With r2SCAN, we obtain for SrCaAg2 (P4/mmm) a ħω_p (intraband, unscreened) of 5.72 eV, a smallest principal value of unscreened ħω_p of 5.50 eV, a lowest plasmon energy of 7.12 eV, a LSPR quality factor −ε′/ε″ (λ = 633 nm) of 0.23, a solar absorptance of an opaque sample of 35 % and a visible transmittance T_vis at a film thickness of 10 nm of 42 %.
Calculations on GaAuCuPd (#47) with r2SCAN yield a ħω_p (intraband, unscreened) of 6.88 eV, a smallest principal value of unscreened ħω_p of 6.44 eV, a LSPR quality factor −ε′/ε″ (λ = 633 nm) of 0.33, a solar absorptance of an opaque sample of 34 %, a visible transmittance T_vis at a film thickness of 10 nm of 30 % and a spectral extent of optical hyperbolicity of 0.00 eV.